Task: estimate the GGA-PBEsol result for Ag2TaNbO6 [R-3] (+2% uniaxial strain along [0001], other dimensions held).
Answer: ⟨d_NN⟩ 2.075 angstrom, min. Ag–1NN distance 2.367 angstrom and maximum distance from Ag to its first-shell neighbors 2.367 angstrom